DFT results

When YAgSn (space group #189) is calculated with PBE, the density ρ is 7.31 g cm⁻³, the E_coh is 3.90 eV atom⁻¹ and the N(EF) is 0.16 per eV per atom.